Calculated properties

Formula; Symmetry; Case; Functional; Remark; Result
Cp/W(110); -; 1.14 nm² cell; rev-vdW-DF2; -; "work function at an adsorbate density of 0.9 nm⁻² 4.28 eV; mean Bader partial charge summed over each adsorbate, at 0.9 adsorbates per square nanometer -1.03 e; work function at an adsorbate density of 1.8 nm⁻² 3.75 eV; mean Bader partial charge summed over each adsorbate, at 1.8 adsorbates per square nanometer -1.12 e; work function at an adsorbate density of 3.5 nm⁻² 3.56 eV; mean Bader partial charge summed over each adsorbate, at 3.5 adsorbates per square nanometer -1.23 e"
a-HfO2 (6.7 OH/nm²); -; reaction O-H* + HfI4 → O-HfI3* + HI, 1.19 nm² cell; r2SCAN+rVV10; "this method missed its lab check on barriers; one patch of a glass that a learned potential made"; "ΔE‡ (from the adsorbed state) 0.79 eV; ΔE‡ relative to the separated reactants -2.14 eV"
cleavage of free WO2(NH2)2⁺ into WO2(NH2) and NH2 with the charge remaining on WO2(NH2); -; -; ωB97M-V//ωB97X-D3(BJ); not checked against measurements; fragmentation energy at 0 K 3.14 eV
OH-containing amorphous SiO2 (OH/Si molar ratio 1/6, cell composition Si36O75H6); -; reaction Si-O + HCl → Si-Cl + H-O of one molecule with one Si-O bond, at one 1.6 Å bond picked as typical, with the attacked Si bonded to 4 O, and the leaving O to 2 Si at an angle of 150° to the bond; PBE0-D3(BJ) on r2SCAN+rVV10 geometries; the glass is a bond-switching model; "theoretical zone-centre energy gap of the cell prior to the molecule's arrival 8.26 eV; theoretical band gap E_g of the simulation cell (Γ point, pre-reactive complex) 7.75 eV; theoretical E_g(Γ) at the transition state 7.18 eV; theoretical Γ-point band gap of the product supercell 8.10 eV"
lone Rh atom on a substrate-free h-BN monolayer having a single vacancy at an N site; -; at the transition state for passing through; r2SCAN+rVV10; -; "Δz from the sheet mid-plane (positive upward) -0.32 Å; Bader partial charge of rhodium -1.39 e; atomic moment of rhodium by Hirshfeld analysis 0.00 Bohr magnetons; total magnetisation 0 Bohr magnetons; minimum Rh–B distance 1.82 Å; structural deformation energy of the sheet 3.88 eV"
β-Si3N4(0001) covered with NH2 (6.0 nm⁻²) and NH (6.0 nm⁻²); -; gain peak (mostly the N-H stretch of weakly hydrogen-bonded NH bonded to two Si) in the infrared difference spectrum (after less before, reacting groups only, field normal to the surface, 20 cm-1 line width) of the step N-H* + Si(nPr)Cl3 → N-Si(nPr)Cl2* + HCl, 1.5 nm² cell; r2SCAN+rVV10; "such values missed their lab check in r2SCAN+rVV10; the product may have lower forms"; harmonic frequency 3461 1/cm
HfZrO4 (HZO); P21, monoclinic; Na dopant on a Zr site (Na_Zr), an ordered alloy; HSE06; the host's gap may be too narrow; "acceptor level (0/-) above E_v 1.02 eV; acceptor level (0/-) below E_c 4.73 eV; transition level (-/3-) above E_v 1.49 eV; transition level (-/3-) below E_c 4.25 eV"
amorphous InGaZnO4 generated with a cooling rate of 270 K/ps; -; "Ga atom (with a share of the trapped electrons; neighbours O at 1.82, 1.90 and 1.93 Å; nearest metal In at 2.72 Å; 1.63 Å from the defect) at an O vacancy (charge 0; the missing O was bonded to 2 In and 1 Ga; nearest metals Ga at 1.6 Å, In at 1.7 Å, In at 2.5 Å, In at 3.5 Å and In at 3.5 Å)"; LAK ΔSCF on r2SCAN geometries; "not checked against measurements; a learned potential made the glass"; Ga 2p core-level binding energy shift relative to the Ga average in the defect-free film -0.45 eV
amorphous In-Zn oxide (In:Zn = 5:1); -; "O atom (bonded to 3 In; 1.53 Å from the defect) at interstitial H (charge -1; as a hydroxyl; nearest metals In at 2.5 Å, In at 2.6 Å, In at 2.6 Å, In at 2.7 Å and In at 3.0 Å)"; r2SCAN; "such values missed their lab check; a learned potential made the glass; it may ionize in a larger cell; metals trap two of the electrons, and in HSE06 such forms are almost never as stable as charge +1; includes a lasting rearrangement of the glass"; "¹⁷O quadrupole coupling constant (C_Q) 3.11 MHz; electric field gradient asymmetry parameter 0.15"
hexagonal La2O3; P-3m1; Si on La's site next to interstitial O, in its lowest form at each charge; HSE06; "the pair may not be bound; not checked against measurements"; "change in defect formation energy at -1.5% volumetric strain under hydrostatic deformation, charge state +1, Fermi level at the VBM 123 meV; change in defect formation energy at +1.5% volumetric strain under hydrostatic deformation, charge state +1, Fermi level at the VBM -136 meV; ΔE_form (-2% biaxial strain, (001) plane, q = +1, E_F at VBM) -400 meV; ΔE_form (+2% biaxial strain, (001) plane, q = +1, E_F at VBM) 275 meV; change in defect formation energy at -1% strain under uniaxial stress along [100] for charge state +1, most favorable orientation, Fermi level at the VBM -38 meV; change in defect formation energy at +1% strain under uniaxial stress along [100] for charge state +1, most favorable orientation, Fermi level at the VBM -33 meV"
Rh (rhodium); Fm-3m, cubic; isolated 2.29 nm thick (110) slab, 17 atomic layers, 300 K, current along [1-10]; RPBE on rescaled r2SCAN geometries; "not checked against measurements; functionals differ widely on its moments"; "Sharvin conductance per unit width with E_F shifted by -0.2 eV 47.2 G₀/nm; Sharvin conductance per unit width with E_F shifted by -0.1 eV 48.7 G₀/nm; Sharvin conductance per unit width with E_F shifted by +0.1 eV 52.8 G₀/nm; Sharvin conductance per unit width with E_F shifted by +0.2 eV 54.0 G₀/nm"
Ru(0001) (clean surface); -; "trichloro(cyclopentadienyl)hafnium adsorbed on a full inhibitor layer of bis(dimethylamino)dimethylsilane (bound by SiMe2(NMe2)2 → SiC6H17N2* + ½ H2; 1.9 per nm²), less one molecule per cell,, 1.57 nm² cell, gas at 10 Pa"; transition-state theory on optB88-vdW//r2SCAN+rVV10; "not checked against measurements; with estimated vibrations"; common logarithm of the fraction of sites occupied by the intact molecule at equilibrium at 250 °C, disregarding reactions 0.0